| Compound | Space group | Method | Result |
|---|---|---|---|
| SrMg2Ag2 | I4/mmm, No. 139 | r²SCAN | Sr 4d PDOS at EF (states/eV/Sr atom) 0.85; Ag 4d PDOS at EF (states/eV/Ag atom) 0.030 |
| Ba2RhHfO6 | Fm-3m, No. 225 | r²SCAN | C11 318 GPa; C12 103 GPa; C44 90.2 GPa |
| CrP5O15 | P2_1/m, No. 11 | r²SCAN+U+rVV10 | 3d orbital population per Cr atom (occupied states) 3.9; band center ε_3d − E_VBM of occupied Cr states -3.18 eV; 3p orbital population per P atom (occupied states) 1.1; band center ε_3p − E_VBM of occupied P states -6.10 eV; 2p orbital population per O atom (occupied states) 4.9; band center ε_2p − E_VBM of occupied O states -3.37 eV |
| MoRhPd4 | P2/m, No. 10 | r²SCAN | ρλ product along the least favorable axis 15.7 ×10⁻¹⁶ Ω m²; current spin polarisation P 3 % |
| Ca2Zn(PO4)2·2H2O | P-1 | r²SCAN | distance between the nearest hydrogen and oxygen atoms 1.00 Å; distance between the nearest phosphorus and oxygen atoms 1.52 Å; distance between the nearest zinc and oxygen atoms 1.99 Å; distance between the nearest calcium and oxygen atoms 2.37 Å |
| EuPt2InSi | P4/nmm, No. 129 | r²SCAN | ρλ product along the least favorable axis 20.4 ×10⁻¹⁶ Ω m² |
| Cs6Au3ICl2 | C2/m | r²SCAN+rVV10 | zz component of the I electric-field-gradient tensor in its principal axis system 1.63 ×10²¹ V/m²; η of the EFG at I 0.75; I NQCC (absolute value) 27.2 MHz; highest ν_NQR(I) 7.50 MHz; zz component of the Cl electric-field-gradient tensor in its principal axis system -0.27 ×10²¹ V/m²; η of the EFG at Cl 0.49 |
| V6Mo5Co | Immm, No. 71 | r²SCAN | V 3d PDOS at EF (states/eV/V atom) 0.53; Mo 4d PDOS at EF (states/eV/Mo atom) 0.45; Co 3d PDOS at EF (states/eV/Co atom) 0.66 |
| KEuHgBi | F-43m, No. 216 | r²SCAN+rVV10 shifted to the HSE06 gap | refractive index in the long-wavelength limit 4.16; electronic dielectric constant 17.3; index of refraction n for 589 nm light 6.31; direct absorption edge (α = 1 μm⁻¹) 1.10 eV; calculated absorption onset energy minus bandgap 0.15 eV; direct absorption edge (α = 10 μm⁻¹) 1.12 eV |
| Li2Au2GaGe | P-6m2 | r²SCAN | width of the hyperbolic frequency range 0.00 eV; ⟨ε2^inter⟩ (800–2500 nm) 29 |
| Ba2ZnGa2 | Immm, No. 71 | r²SCAN | distance between the nearest zinc and gallium atoms 2.53 Å; distance between the nearest barium and gallium atoms 3.54 Å |
| BaNiGe | P2_13, No. 198 | r²SCAN | bare intraband plasma frequency ħω_p 2.15 eV; first (lowest) plasmon energy 11.36 eV; total solar absorptance of an opaque surface 49 %; visible light transmittance of a 10 nm film 26 %; ⟨ε2^inter⟩ (800–2500 nm) 25 |
| KZn2PuCl8 | R-3, No. 148 | r²SCAN+rVV10 | n-type DOS effective mass 17 m0; conduction band effective density of states Nc at 300 K 1.8e+21 per cm³; energy separation to the next conduction band of the same spin 0.00 eV; exchange splitting between the conduction band minima of the two spin channels 1.64 eV; effective hole mass for density of states calculations 18 m0; NV (300 K) 1.9e+21 per cm³ |
| KBrO3 (potassium bromate) | R3m, No. 160 | HSE06 | calculated smallest direct band-gap energy Eg,dir 5.20 eV; calculated band gap with SOC 5.11 eV |
| NaBa3RuO6 | R-3c, No. 167 | r²SCAN | n-type DOS effective mass 18 m0; conduction band effective density of states Nc at 300 K 1.9e+21 per cm³; energy separation to the next conduction band of the same spin 0.00 eV; hole effective mass 16 m0; effective hole mass for density of states calculations 20 m0; NV (300 K) 2.3e+21 per cm³ |
| GdBi3O4Br4 | P4mm, No. 99 | r²SCAN+rVV10 | electron band mass 0.39 m0 |
| La5AuS4 | C2/m, No. 12 | r²SCAN+rVV10 | Drude plasma energy ħΩ_p 2.44 eV; rms Fermi velocity ⟨v_F²⟩^(1/2) 2.86 ×10⁵ m/s; λ × ρ0 26.0 ×10⁻¹⁶ Ω m²; ħω_p,min 1.91 eV; ωp,max 2.81 eV; figure of merit ρλ along the optimal transport axis 20.8 ×10⁻¹⁶ Ω m² |
| CsYCd2Br8 | C2/m, No. 12 | HSE06 | calculated smallest direct band-gap energy Eg,dir 3.96 eV; calculated band gap with SOC 3.88 eV |
| Yb2NiIrO6 | C2/m, No. 12 | r²SCAN+U | saturation magnetization 0.10 T; Fermi-level spin polarization -100 % |
| Li2In | Cmcm | r²SCAN | shear modulus of elasticity 23.0 GPa; modulus of elasticity 55.1 GPa; Poisson's ratio ν 0.20; mass per unit volume 3.83 g/cm3; hydrostatic bulk modulus 30.3 GPa; universal anisotropy 3.2 |
| double perovskite Tb2NiMnO6 | - | r²SCAN+U | C46 1.0 GPa |
| BaCrF6 | C2/m, No. 12 | HSE06 | maximum absolute site-projected moment within Cr spheres 1.63 μ_B |
| CrNiGe | P-62m, No. 189 | r²SCAN | normalized volume derivative of the magnetic moment, (V/M)(dM/dV) 0.70; hydrostatic bulk modulus 141 GPa |
| Y2Pd2Pt4B | I4/mmm | r²SCAN | Drude plasma energy ħΩ_p 3.40 eV; rms Fermi velocity ⟨v_F²⟩^(1/2) 4.03 ×10⁵ m/s; λ × ρ0 19.8 ×10⁻¹⁶ Ω m²; ħω_p,min 3.21 eV; ωp,max 3.73 eV; figure of merit ρλ along the optimal transport axis 18.2 ×10⁻¹⁶ Ω m² |
| gamma-sodium fluoroberyllate | - | r²SCAN | r2SCAN band gap before spin-orbit correction 7.72 eV |
| MgFeF4 | C2/c | r²SCAN+U | electron band mass 1.70 m0 |
| Ca2MgAu2Al3 | Cm | r²SCAN | 450 nm reflectance 59 %; 550 nm reflectance 53 %; 633 nm reflectance 49 %; 650 nm reflectance 50 % |
| PtAgBi6 | R-3, No. 148 | r²SCAN+rVV10 | shear modulus of elasticity 11.2 GPa; modulus of elasticity 31.1 GPa; Poisson's ratio ν 0.39; mass per unit volume 11.4 g/cm3; hydrostatic bulk modulus 39.8 GPa; universal anisotropy 2.4 |
| Rb3SmDy2S6 | C2/m, No. 12 | r²SCAN+rVV10 | electron effective mass along the b axis 0.49 m0; effective mass of electrons along the crystallographic a axis 0.49 m0; electron effective mass perpendicular to the ab plane 0.68 m0 |
| Cs2RbNpF8 | I-4m2, No. 119 | r²SCAN | ΔE_hull 0.0 meV/atom; atomization energy per atom 4.50 eV atom⁻¹; mass per unit volume 4.86 g/cm3; formation enthalpy with spin-orbit coupling -3.394 eV atom⁻¹ |
| Rb2MgGeBr6 | Fm-3m, No. 225 | HSE06 | calculated smallest direct band-gap energy Eg,dir 3.58 eV; calculated band gap with SOC 3.09 eV |
| Cu5Ge2 | R-3m | r²SCAN | 450 nm reflectance 36 %; 550 nm reflectance 50 %; 633 nm reflectance 83 %; 650 nm reflectance 85 % |